Calculated properties

monoclinic PdSnSe4 (space group No. 10) | r2SCAN+D3(BJ) | lattice constant a: 5.590 Å | lattice constant b: 3.793 Å | lattice constant c: 6.512 Å | density: 6.509 g/cm³ | mean distance to the nearest neighbour: 2.560 Å | β of the conventional cell: 91.40 °
CaPt4P2 (space group P42/mnm) | DFT (r2SCAN) | lattice constant a: 7.832 Å | lattice constant c: 3.690 Å
Cd2OS (space group Cm), Se substituting for S (site 1 of 2), 12.5% Se | hybrid DFT (HSE06) | lattice constant a: 12.89 Å | lattice constant b: 3.891 Å | lattice constant c: 6.645 Å | mean distance from the doped site to its 4 nearest neighbours: 2.624 Å | change in volume per atom: 0.724 %
stannite CCdTS (space group No. 121), strontium at the cadmium position, 1 in 4 | DFT (PBEsol) | lattice constant a: 5.624 Å | lattice constant c: 10.71 Å | mean distance from the doped site to its 4 nearest neighbours: 2.768 Å | change in volume per atom: 2.259 %
MgNiSi (space group I4/mmm), Ge substituting for Si, 1 in 10 | DFT (r2SCAN) | lattice constant a: 3.901 Å | lattice constant c: 11.83 Å | mean distance from the doped site to its 10 nearest neighbours: 2.638 Å | change in volume per atom: 0.408 %
Sr2PbO4-type cadmium orthostannate, lead at the cadmium position, 1 in 8 | DFT (r2SCAN) | lattice constant a: 5.644 Å | lattice constant b: 10.03 Å | lattice constant c: 3.219 Å | mean distance from the doped site to its 6 nearest neighbours: 2.477 Å | change in volume per atom: 2.582 %
Mg3BN3 (space group P63/mmc), Ru substituting for Mg (4-fold site), 1 in 18 | DFT (r2SCAN) | lattice constant a: 3.547 Å | lattice constant c: 15.99 Å | mean distance from the doped site to its 4 nearest neighbours: 2.216 Å | change in volume per atom: 0.596 %
Si2CGe (space group Cmm2) | DFT (r2SCAN) | lattice constant a: 6.996 Å | lattice constant b: 14.04 Å | lattice constant c: 4.899 Å
rhombohedral Ba2IrCu (space group No. 160), silver at the copper position, 1 in 7 | DFT (r2SCAN) | lattice constant a: 4.425 Å | lattice constant c: 25.39 Å | mean distance from the doped site to its 3 nearest neighbours: 2.721 Å | change in volume per atom: 1.550 %
Mg6CdZnO8 (space group Cmmm), Ca substituting for Mg (site 2 of 2), 1 in 12 | DFT (r2SCAN) | lattice constant a: 6.139 Å | lattice constant b: 17.40 Å | lattice constant c: 3.058 Å | mean distance from the doped site to its 6 nearest neighbours: 2.243 Å | change in volume per atom: 2.874 %
CaScCuS3 (space group Cmcm), P substituting for S (5-fold site), 1 in 18 | DFT (r2SCAN) | lattice constant a: 3.732 Å | lattice constant b: 12.57 Å | lattice constant c: 9.781 Å | mean distance from the doped site to its nearest neighbour: 2.263 Å | change in volume per atom: 0.760 %
monoclinic La2YLuO6 (space group No. 14) | hybrid DFT (HSE06) | lattice constant a: 5.838 Å | lattice constant b: 6.040 Å | lattice constant c: 10.28 Å
L10 VRh, zirconium at the vanadium position, 1 in 16 | DFT (r2SCAN) | lattice constant a: 2.739 Å | lattice constant c: 3.641 Å | mean distance from the doped site to its 12 nearest neighbours: 2.791 Å | change in volume per atom: 1.950 %
Rh4Co (space group R-3m) | DFT (PBEsol) | lattice constant a: 2.649 Å | lattice constant c: 32.08 Å | density: 12.02 g/cm³ | mean distance to the nearest neighbour: 2.591 Å | shortest distance between two atoms: 2.552 Å
Sc2BiS (space group R-3m), W substituting for Bi, 1 in 7 | DFT (r2SCAN) | lattice constant a: 3.748 Å | lattice constant c: 21.07 Å | change in volume per atom: -2.670 %
tetragonal FeRh3Al2 (space group No. 123) | DFT (r2SCAN) | lattice constant a: 2.977 Å | lattice constant c: 8.985 Å